Computed values

CoNiAl₅ (010) (Cm), t_film = 7.0 Å / PBEsol / work function: 4.3 eV
ordered W₀.₁₂₅Mo₀.₈₇₅N (Pmm2), neutral vacant N site (Va(N)) (site 4 of 4), vs. pure elements, 32 atoms/cell / r²SCAN / energy of formation: 1.6 eV
Ge5C (P-1), neutral Ge vacancy (site 4 of 5), 24-atom cell, Ge-rich / SevenNet-l3i5 (machine-learned potential) / energy of formation: 0.7 eV
SnPt₂Se₆ (R3̄), neutral Se-on-Sn antisite (Se(Sn)), 36 atoms per supercell / PBE+D3(BJ) / density of electronic states g(E) within roughly 0.4 eV on either side of the Fermi level: 0.215 states/eV per atom
AgBiOTe (100) (P4/nmm), t_film = 8.1 Å / PBEsol / IP: 4.0 eV
MoFe₂B₄ (001) (Immm), t_film = 12.5 Å / optB86b-vdW / density of electronic states g(E) within roughly 0.2 eV on either side of the Fermi level: 0.523 states/eV per atom / spin polarization near the Fermi level: -46.61 % / max. atomic spin moment m_s: 1.599 Bohr magnetons
K₃TaO₈ (I4̄2m), neutral vacant K site (Va(K)) (4-fold site), vs. pure elements, 24 atoms/cell / SevenNet-0 (machine-learned potential) / energy of formation: 3.3 eV
Mo₂Re₂SeS₇, atomically thin sheet / PBEsol (remark: doubtful) / work function: 4.4 eV
titanium(IV) oxide-B (100), t_film = 11.7 Å / BLYP / IP: 7.1 eV [expt.: TiO2 (anatase, I41/amd): ionisation energy = 7.3 eV (valence band maximum relative to vacuum)]
Fe₂Co₂PtNi (010) (Amm2), t_film = 5.5 Å / PBEsol / calculated band gap: 0.0 eV
PdAu₃, film, in (111) orientation,, thickness ~9 Å, Cd replacing the outermost Au atoms / LDA / calculated band gap: 0.0 eV
Hf₈BN₃O₄ (R3̄m) / PBEsol / volume per atom: 12 Å^3/atom
ordered Al₀.₅Ga₀.₅N (101̄0) (R3̄m), t_film = 4.3 Å / PBE / nearest-neighbor distance averaged over all atoms: 1.842 Å / geometric slab thickness excluding atomic radii: 4.855 Å / smallest interatomic separation: 1.753 Å
Cu₂InScO₄ (112̄0) (P3̄m1), t_film = 8.3 Å / PBE / surface formation energy: 0.9 J/m²
BaNi₂P₂ (101) (I4/mmm), t_film = 7.5 Å / WC (remark: doubtful: it includes the strain energy of another functional's geometry) / surface formation energy: 1.1 J/m²
KO₄I (001) (I4₁/a), t_film = 6.5 Å / PBE0@PBE / electron affinity χ: 4.0 eV
indium metal (In) (Im3̄m), (001) surface, t_film = 7.4 Å / PBEsol / surface formation energy: 0.5 J/m² [expt.: In (I4/mmm): mean surface energy = 0.63 J/m² (generally measured just below the melting point)]
Bi₄Sb₂Te₉ (C2/m) / PBE+D3(BJ) / volume per atom: 33 Å^3/atom
lead zirconate titanate 50/50 (Pb₂ZrTiO₆) (I4mm) / PW91+U / calculated max. energy gap near E_F: 2.392 eV / calculated HOMO-LUMO energy gap ΔE_HL: 2.392 eV
gallium monoselenide (GaSe), atomically thin sheet / HSE06@PBE / IP: 6.0 eV
ordered InP₀.₅As₀.₅ (R3m), Sn incorporated on the In sublattice (Sn(In)) (next to 1 As and 3 P), 1/14 substitution / PBE / lattice parameter a: 4.301 Å / unit-cell parameter c: 21.23 Å / mean distance between the dopant and its 4 nearest neighbours: 2.645 Å / relative change in volume per atom: 0.813 %
Cd3S2Se (P3m1), neutral Cd interstitial, 24-atom cell, from the pure elements / PBE / energy of formation: 2.3 eV
HfZrTi2S8 (P2) / GLLB-SC / calculated band gap: 1.3 eV
rock-salt InN (Fm-3m), (001) surface, 4.7 Å film / r²SCAN / density of electronic states g(E) within roughly 0.2 eV on either side of the Fermi level: 0.114 states/eV per atom
TiSi2O6 (C2), Ga substituting for Ti, 1 in 4 / PBEsol / lattice parameter a: 9.345 Å / lattice parameter b: 4.951 Å / unit-cell parameter c: 5.662 Å / mean distance between the dopant and its 4 nearest neighbours: 1.819 Å / relative change in volume per atom: -0.917 %
Si7C (P-43m), neutral Si-on-C antisite, 32-atom cell, Si-rich / optB88-vdW (remark: doubtful: it includes the strain energy of another functional's geometry) / energy of formation: -0.2 eV
ordered AlP₀.₇₅As₀.₂₅ (R3m) / r²SCAN / lattice parameter a: 3.905 Å / unit-cell parameter c: 38.27 Å / mass per unit volume: 2.719 g/cc / nearest-neighbor distance averaged over all atoms: 2.378 Å / mean bond length at the As site for 4-fold coordination: 2.426 Å
Pb₃HgSeTe₃ (Amm2) / PBEsol (remark: doubtful) / G_VRH: 17.13 GPa / Young's modulus E in the Hill approximation: 43.46 GPa / Poisson's ratio ν_H in the Hill approximation: 0.268 / longitudinal sound speed in the polycrystalline material: 2.541 km/s / aggregate shear-wave velocity V_S: 1.430 km/s / θ_D^el: 149.5 K
ordered Hf₀.₇₅Zr₀.₂₅O₂ (I4̄2m) / PBEsol / lattice parameter a: 5.049 Å / unit-cell parameter c: 10.30 Å
alpha-MoB2 (P6/mmm), (10-11) surface, 10.2 Å film / LDA / density of electronic states g(E) within roughly 0.2 eV on either side of the Fermi level: 0.375 states/eV per atom
Sr₂PtAgAs₂ (P6̄m2), Cd incorporated on the Ag sublattice (Cd(Ag)), 1/4 substitution / PBEsol (remark: doubtful) / density of electronic states g(E) within roughly 0.4 eV on either side of the Fermi level: 0.266 states/eV per atom
cobalt monoaluminide (CoAl), film, in (100) orientation,, thickness ≈ 8 Å, indices referred to the ordered cell, Ga substituted for the outermost Al / LDA / density of electronic states g(E) within roughly 0.2 eV on either side of the Fermi level: 1.112 states/eV per atom / spin polarization near the Fermi level: -46.70 % / max. atomic spin moment m_s: 1.079 Bohr magnetons